Computed values

[r²SCAN] amorphous Ga-Zn oxide (Ga:Zn = 1:2), O atom (bonded to 4 Zn; 3.01 Å from the defect) at interstitial H (charge -1; as a hydroxyl; nearest metals Zn at 2.2 Å, Zn at 2.4 Å, Zn at 2.5 Å, Zn at 2.6 Å and Zn at 2.7 Å) (remark: not checked against measurements; a learned potential made the glass; metals trap two of the electrons, and in HSE06 such forms are almost never as stable as charge +1; includes a lasting rearrangement of the glass; without the cell's charged background, about 0.2 eV higher per unit of positive charge; with the core hole its sign may differ): initial-state oxygen 1s core-electron binding energy minus its mean value in the film without defects = -0.54 eV, initial-state O 1s core-level binding energy shift relative to the same atom in the defect-free structure = -0.37 eV
[r²SCAN] amorphous oxide of In and Ga in the atomic ratio 1:5, O atom (bonded to 2 Ga; 2.90 Å from the defect) at an O vacancy holding one H (charge -1; as H on metal; the missing O was bonded to 1 In and 2 Ga; nearest metals Ga at 1.4 Å, Ga at 1.6 Å, In at 2.4 Å, Ga at 2.9 Å and Ga at 3.4 Å) (remark: not checked against measurements; a learned potential made the glass; metals trap two of the electrons, and in HSE06 such forms are almost never as stable as charge +1; without the cell's charged background, about 0.2 eV higher per unit of positive charge; with the core hole its sign may differ): initial-state oxygen 1s core-electron binding energy minus its mean value in the film without defects = -1.62 eV, initial-state O 1s core-level binding energy shift relative to the same atom in the defect-free structure = -0.12 eV
[r²SCAN] amorphous oxide of In and Ga in the atomic ratio 3:1, O atom (bonded to 2 In and 1 Ga; to 4 In without the defect; 2.30 Å from the defect) at an O vacancy with one H 2.3 Å away (charge -1; as H on metal; the missing O was bonded to 4 In; the metals nearest to the vacant site are Ga at 1.6 Å, In at 2.2 Å, In at 2.3 Å, In at 2.6 Å and In at 3.7 Å) (remark: not checked against measurements; a learned potential made the glass; it may ionize in a larger cell; metals trap two of the electrons, and in HSE06 such forms are almost never as stable as charge +1; without the cell's charged background, about 0.2 eV higher per unit of positive charge; with the core hole its sign may differ): initial-state oxygen 1s core-electron binding energy minus its mean value in the film without defects = -0.29 eV, initial-state O 1s core-level binding energy shift relative to the same atom in the defect-free structure = -0.14 eV
[r²SCAN] amorphous InGaZnO4 (cooled at 3 K/ps), O atom (bonded to 2 In and 2 Zn; 3.35 Å from the defect) at interstitial H (charge +1; as a hydroxyl; nearest metals Ga at 2.5 Å, In at 2.7 Å, Ga at 2.9 Å, In at 3.1 Å and Zn at 3.1 Å) (remark: not checked against measurements; a learned potential made the glass; without the cell's charged background, about 0.2 eV higher per unit of positive charge; with the core hole its sign may differ): initial-state oxygen 1s core-electron binding energy minus its mean value in the film without defects = 0.15 eV, initial-state O 1s core-level binding energy shift relative to the same atom in the defect-free structure = 0.02 eV
[r²SCAN] amorphous In-Ga-Zn oxide (In:Ga:Zn = 2:1:3), O atom (neighbours Zn at 2.08 Å (which has 4 O), In at 2.11 Å (4 O), In at 2.11 Å (5 O), In at 2.35 Å (6 O); 1.98 Å from the defect) at an O vacancy (charge +2; the missing O was bonded to 2 In and 2 Zn; nearest metals Zn at 2.1 Å, In at 2.3 Å, In at 2.3 Å, Zn at 2.4 Å and Zn at 3.5 Å) (remark: not checked against measurements; a learned potential made the glass; without the cell's charged background, about 0.2 eV higher per unit of positive charge; with the core hole its sign may differ): initial-state oxygen 1s core-electron binding energy minus its mean value in the film without defects = 0.20 eV, initial-state O 1s core-level binding energy shift relative to the same atom in the defect-free structure = 0.59 eV
[r²SCAN] glassy Ga2O3, O atom (neighbours Ga at 1.77 Å (which has 4 O), Ga at 1.78 Å (4 O); 1.89 Å from the defect) at an O vacancy (charge +2; the missing O was bonded to 3 Ga; nearest metals Ga at 2.4 Å, Ga at 2.7 Å, Ga at 2.8 Å, Ga at 3.0 Å and Ga at 3.0 Å) (remark: not checked against measurements; a learned potential made the glass; without the cell's charged background, about 0.2 eV higher per unit of positive charge; with the core hole its sign may differ): initial-state oxygen 1s core-electron binding energy minus its mean value in the film without defects = -1.14 eV, initial-state O 1s core-level binding energy shift relative to the same atom in the defect-free structure = -0.73 eV
[r²SCAN] amorphous oxide of In and Ga in the atomic ratio 1:1, O atom (bonded to 1 In and 2 Ga; 3.12 Å from the defect) at an O vacancy with one H 2.4 Å away (charge -1; as H on metal; the missing O was bonded to 1 In and 2 Ga; the metals nearest to the vacant site are Ga at 1.3 Å, In at 1.9 Å, Ga at 2.2 Å, Ga at 3.6 Å and In at 3.6 Å) (remark: not checked against measurements; a learned potential made the glass; metals trap two of the electrons, and in HSE06 such forms are almost never as stable as charge +1; without the cell's charged background, about 0.2 eV higher per unit of positive charge; with the core hole its sign may differ): initial-state oxygen 1s core-electron binding energy minus its mean value in the film without defects = 0.47 eV, initial-state O 1s core-level binding energy shift relative to the same atom in the defect-free structure = 0.32 eV
[r²SCAN] amorphous 5:1:6 indium-gallium-zinc oxide, O atom (bonded to 3 In and 1 Zn; 3.19 Å from the defect) at an O vacancy holding two H (charge 0; as two H on metals; the missing O was bonded to 4 Zn; nearest metals Zn at 1.9 Å, Zn at 1.9 Å, Zn at 1.9 Å, Zn at 2.2 Å and Ga at 3.5 Å) (remark: not checked against measurements; a learned potential made the glass; with the core hole its sign may differ): initial-state oxygen 1s core-electron binding energy minus its mean value in the film without defects = -0.04 eV, initial-state O 1s core-level binding energy shift relative to the same atom in the defect-free structure = -0.19 eV